Calculated properties

| Formula | Case | Method | Remark | Result |
|---|---|---|---|---|
| sphalerite-type Al$_{0.67}$Sc$_{0.33}$N with B occupying 4.17% of the cation sublattice | stress-free, one quasi-random Al30Sc16B2N48 cell | HSE06 on r²SCAN+rVV10 geometries | this method missed its lab check | theoretical electronic band gap (counting any defect levels) 3.85 eV |
| Al,Ti-codoped m-Hf$_{0.5}$Zr$_{0.5}$O$_2$ (P21/c), 12.5% Al and 6.25% Ti per cation site, compensating V_O on 3.12% of O sites | stress-free, one quasi-random Hf13Zr13Al4Ti2O62 cell | DFT-HSE06 | not checked against measurements | theoretical electronic band gap (counting any defect levels) 4.73 eV |
| antipolar orthorhombic (Pbca) HfO2 with Al on 6.25% of the cation sites and compensating vacancies on 1.56% of the O sites | clamped to the polar phase's (001) plane at -1% biaxial strain, in its own lowest orientation, one quasi-random Hf30Al2O63 cell | HSE06 on r²SCAN+rVV10 geometries | not checked against measurements | theoretical electronic band gap (counting any defect levels) 5.35 eV |
| Hf$_{0.5}$Zr$_{0.5}$O$_2$ in the monoclinic P21/c structure with 1.56% O-site vacancies, uncompensated | clamped to the polar phase's (001) plane at -2% biaxial strain, in its own lowest orientation, one quasi-random Hf16Zr16O63 cell | DFT-PBEsol | not checked against measurements | theoretical electronic band gap (counting any defect levels) 1.28 eV |
| polar orthorhombic (Pca21) HfO2 | (111) film at +2% biaxial strain | DFT-r2SCAN | not checked against measurements | theoretical electronic band gap 4.95 eV |
| antipolar orthorhombic (Pbca) HfO2 with Sr on 3.12% of the cation sites and compensating vacancies on 1.56% of the O sites | clamped to the polar phase's (111) plane at +2% biaxial strain, in its own lowest orientation, one quasi-random Hf31SrO63 cell | HSE06 on r²SCAN+rVV10 geometries | not checked against measurements | theoretical electronic band gap (counting any defect levels) 5.84 eV |
| wz-AlN with a cation-site Sc concentration of 33.3% | stress-free, one quasi-random Al32Sc16N48 cell, uniform polarization reversal through the layered hexagonal structure | HSE06 on r²SCAN+rVV10 geometries | - | theoretical electronic band gap (at the transition state) 2.86 eV |
| (Ga, Ta) co-doped monoclinic ZrO$_2$ (P21/c) with 6.25% Ga and 6.25% Ta on the cation sites | stress-free, one quasi-random Zr28Ga2Ta2O64 cell | HSE06 on r²SCAN+rVV10 geometries | not checked against measurements | theoretical electronic band gap (counting any defect levels) 5.07 eV |
| monoclinic (P21/c) Hf0.5Zr0.5O2 with Sn on 6.25% of the cation sites | clamped to the polar phase's (111) plane at 0% biaxial strain, in its own lowest orientation, one quasi-random Hf15Zr15Sn2O64 cell | HSE06 on r²SCAN+rVV10 geometries | not checked against measurements; the monoclinic phase is strongly distorted | theoretical electronic band gap (counting any defect levels) 5.67 eV |
| P21/c Hf$_{0.5}$Zr$_{0.5}$O$_2$ | clamped to the polar phase's (011) plane at +1% biaxial strain, in its own lowest orientation, one quasi-random Hf16Zr16O64 cell | DFT (LDA) | not checked against measurements | theoretical electronic band gap 3.87 eV |
| In/Ta co-doped tetragonal ZrO$_2$ (P42/nmc) with 3.12% In and 3.12% Ta on the cation sites | stress-free, one quasi-random Zr30InTaO64 cell | DFT-HSE06 | not checked against measurements | theoretical electronic band gap (counting any defect levels) 5.63 eV |
| P42/nmc tetragonal ZrO$_2$, Be on 6.25% of cation sites, compensating O vacancies on 3.12% of O sites | stress-free, one quasi-random Zr30Be2O62 cell | HSE06 on r²SCAN+rVV10 geometries | not checked against measurements | theoretical electronic band gap (counting any defect levels) 5.59 eV |
| La,H-codoped polar orthorhombic ZrO$_2$ (Pca2₁) with La on 6.25% of cation sites and H on 3.12% of anion sites | stress-free, one quasi-random Zr30La2O62H2 cell | DFT-HSE06 | not checked against measurements | theoretical electronic band gap (counting any defect levels) 5.40 eV |
| orthorhombic antipolar ZrO$_2$ (space group No. 61, Pbca) containing strontium on 3.12% of its cation sites and charge-balancing oxygen vacancies on 1.56% of its O sites | clamped to the polar phase's (001) plane at -2% biaxial strain, in its own lowest orientation, one quasi-random Zr31SrO63 cell | DFT (LDA) | not checked against measurements | theoretical electronic band gap (counting any defect levels) 3.73 eV |
| rutile TiO2 with 3 Ce for Ti in 8 formula units | one quasi-random cell, stress-free, space group C2 | HSE06 on r²SCAN+rVV10 geometries | not checked against measurements | theoretical electronic band gap 3.54 eV |
| Pca2₁ Hf$_{0.5}$Zr$_{0.5}$O$_2$ with Y on 6.25% and Ta on 6.25% of the cation sites | stress-free, one quasi-random Hf14Zr14Y2Ta2O64 cell | DFT-HSE06 | not checked against measurements | theoretical electronic band gap (counting any defect levels) 5.36 eV |
| rutile-type TiO$_2$–SiO$_2$ superlattice with (100) interfaces | 3 and 1 cation planes in turn, stress-free, space group P2/m | DD-PBE0 on r²SCAN+rVV10 geometries | not checked against measurements | theoretical electronic band gap 2.90 eV |
| wurtzite AlN carrying Ca on the cation sublattice at 8.33% site occupancy and O on the anion sublattice at 8.33% site occupancy | stress-free, one quasi-random Al44Ca4N44O4 cell | DFT-HSE06 | this method missed its lab check | theoretical electronic band gap (counting any defect levels) 4.62 eV |
| (La, N) co-substituted perovskite SrTiO$_3$ (1 La on Sr sites and 1 N on O sites per 4 formula units) | lowest arrangement found, stress-free, space group P1 | r²SCAN+rVV10 | not checked against measurements | theoretical electronic band gap 1.57 eV |
| Pca2₁ ZrO$_2$ | (001) film at +3% biaxial strain | HSE06 on r²SCAN+rVV10 geometries | not checked against measurements | theoretical electronic band gap 5.56 eV |
| NaCl-type Al$_{0.75}$Sc$_{0.25}$N with Gd substituting 16.7% of the cations | stress-free, one quasi-random Al28Sc12Gd8N48 cell | DFT-PBEsol | the same calculation in HSE06 missed its lab check; 4f levels left out | theoretical electronic band gap (counting any defect levels) 0.76 eV |
| anatase TiO$_2$ co-doped with 1 Ca and 2 Ta on Ti sites per 8 formula units | lowest arrangement found, stress-free, space group P1 | r²SCAN+rVV10 | not checked against measurements | theoretical electronic band gap 2.51 eV |
| antipolar Pbca phase of ZrO$_2$ with 12.5% cation-site Ga and 6.25% anion-site F substitution | stress-free, one quasi-random Zr28Ga4O60F4 cell | DFT (LDA) | not checked against measurements | theoretical electronic band gap (counting any defect levels) 3.68 eV |
| polar orthorhombic (Pca21) Hf$_{0.5}$Zr$_{0.5}$O$_2$ with Zn on 6.25% of the cation sites and compensating vacancies on 3.12% of the O sites | stress-free, one quasi-random Hf15Zr15Zn2O62 cell, uniform polarization reversal with the polar and spacer layers swapping roles | HSE06 on r²SCAN+rVV10 geometries | - | theoretical electronic band gap (at the transition state) 5.17 eV |
| polar orthorhombic (Pca21) ZrO$_2$ with La on 12.5% of the cation sites and compensating vacancies on 3.12% of the O sites | stress-free, one quasi-random Zr28La4O62 cell | DFT-HSE06 | not checked against measurements; the polar phase is strongly distorted | theoretical electronic band gap (counting any defect levels) 5.26 eV |
| Ce-doped polar orthorhombic HfO$_2$ (Pca2₁) with Ce on 6.25% of cation sites | clamped to the polar phase's (001) plane at -3% biaxial strain, in its own lowest orientation, one quasi-random Hf30Ce2O64 cell | DFT-r2SCAN | not checked against measurements | theoretical electronic band gap (counting any defect levels) 2.44 eV |
| P21/c-phase ZrO$_2$ with 12.5% Ce on cation sites, the dopants filling adjacent cation planes in turn, with the plane normal along the polar phase's b axis | stress-free, Zr28Ce4O64 cell | HSE06 on r²SCAN+rVV10 geometries | not checked against measurements | theoretical electronic band gap (counting any defect levels) 3.96 eV |
| wurtzite GaN carrying Mg on the cation sublattice at 2.08% site occupancy and O on the anion sublattice at 2.08% site occupancy | stress-free, one quasi-random Ga47MgN47O cell | DFT-PBEsol | the same calculation in HSE06 missed its lab check | theoretical electronic band gap (counting any defect levels) 1.85 eV |
| layered hexagonal phase of Al$_{0.75}$Sc$_{0.25}$N with a lanthanum cation fraction of 8.33%, constrained to stay flat | clamped to the wurtzite phase's (0001) plane at -1% biaxial strain, one quasi-random Al32Sc12La4N48 cell | HSE06 on r²SCAN+rVV10 geometries | this method missed its lab check | theoretical electronic band gap (counting any defect levels) 2.62 eV |
| Al-doped rutile TiO$_2$ with 2 Al replacing Ti and 1 O vacancy per 16 formula units | lowest arrangement found, (100) film clamped to the lattice of RuO2, space group P1 | HSE06 on r²SCAN+rVV10 geometries | not checked against measurements; the rutile cell can't hold a distortion that may lower it | theoretical electronic band gap 3.63 eV |
| perovskite compound LaLuO$_3$ | (001) film at -1% biaxial strain, space group P21/m | DD-PBE0 on r²SCAN+rVV10 geometries | not checked against measurements; 4f levels left out | theoretical electronic band gap 6.96 eV |
| polar orthorhombic (Pca21) Hf$_{0.5}$Zr$_{0.5}$O$_2$ with Y on 6.25% of the cation sites and compensating vacancies on 1.56% of the O sites | clamped to the polar phase's (111) plane at -3% biaxial strain, in its own lowest orientation, one quasi-random Hf15Zr15Y2O63 cell | DFT-r2SCAN | not checked against measurements | theoretical electronic band gap (counting any defect levels) 3.87 eV |